## orthorhombic Mo₃MnB₃ (#63)
r2SCAN+SOC results
Mn orbital moment for magnetization along the a axis: 0.039 μ_B
m_orb(Mn) for M ∥ b: 0.029 μ_B

## BaCu2SiSeS3 (P1)
r²SCAN results
rms vibrational amplitude of Si in the a direction at 298 K: 0.094 Å
rms displacement of Si along the b axis at 298 K: 0.092 Å
rms thermal displacement of Si atoms parallel to c at 298 K: 0.110 Å
rms vibrational amplitude of Se in the a direction at 298 K: 0.120 Å
rms displacement of Se along the b axis at 298 K: 0.118 Å
rms thermal displacement of Se atoms parallel to c at 298 K: 0.128 Å

## cubic Zn₂Ge₃O₈ (#212), holes
r2SCAN+SOC results
maximum power factor per unit relaxation time (PF/τ) at room temperature: 16 ×10¹⁰ W/(m K² s)
maximum power factor per unit relaxation time (PF/τ) at 600 K: 17 ×10¹⁰ W/(m K² s)
maximum power factor per unit relaxation time (PF/τ) at 900 K: 16 ×10¹⁰ W/(m K² s)

## WCrP2 (Pmc21)
r2SCAN+SOC results
Cr orbital moment for magnetization along the a axis: 0.044 μ_B
m_orb(Cr) for M ∥ b: 0.019 μ_B

## K6Si2O7 (P21/c), at 300 K
r²SCAN results
median mean free path of heat carriers: 7.0 nm
median relaxation time τ of the heat carriers: 2.6 ps

## monoclinic Sr₂RuTaO₆ (#12)
r²SCAN results
spin-wave stiffness constant D: 826 meV Å²
exchange stiffness: 2.6 pJ/m

## tetragonal V₄Mo₃Ir (#123)
r²SCAN results
magnitude of the Ir quadrupole coupling constant: 34.7 MHz
highest nuclear quadrupole resonance frequency of iridium: 17.4 MHz

## monoclinic Fr₅OsO₆ (#12)
r²SCAN results
Vzz(Os): 14.2 ×10²¹ V/m²
quadrupole asymmetry parameter for osmium: 0.50
magnitude of the Os quadrupole coupling constant: 294 MHz
highest nuclear quadrupole resonance frequency of osmium: 153 MHz

## tetragonal MgPtNbO₆ (#102)
HSE results
maximum absolute local magnetic moment on Pt (atomic-sphere integration): 0.36 μ_B
maximum absolute local magnetic moment on O (atomic-sphere integration): 0.14 μ_B

## hexagonal Bi₃(TeO₆)(BO₃) (#173)
r²SCAN results
rms thermal displacement of O atoms parallel to c at 298 K: 0.106 Å
r.m.s. amplitude of thermal vibration of O transverse to the c-axis at T = 298 K: 0.096 Å

## rhombohedral Zr₃Au₂Al₇ (#166)
r²SCAN results
Vzz(Au): -9.93 ×10²¹ V/m²
quadrupole asymmetry parameter for gold: 0.00
magnitude of the Au quadrupole coupling constant: 131 MHz
highest nuclear quadrupole resonance frequency of gold: 65.7 MHz

## CsLaMnS3 (Cmcm)
r2SCAN+SOC results
magnetic anisotropy constant K: 0.0010 MJ/m³
MAE: 0.0011 meV per magnetic atom